Task: estimate the HSE06 ΔSCF on r²SCAN+rVV10 geometries result for a surface Hf atom (bonded to 5 O and N, and to O of the adsorbate; 1.2 Å below the adsorbate-free surface's top heavy atom) beside reacted hexafluoroacetylacetone (enol) (split into C5HF6O2 (on Hf) and H (on O)) on monoclinic HfO2(001) after amination, with bridge-bonded NH2 at 3.8 nm⁻² and bridge-bonded OH at 3.8 nm⁻² (adsorbate coverage of 0.95 per nm²) (remark: its lab check passed, but had no case like this; the surface is metastable, as it has a lower form; other products may be lower; less sure for a transition metal in a compound).
Answer: hafnium 4f7/2 core-electron binding energy shift (ΔCEBE) from the same level in the substrate 0.30 eV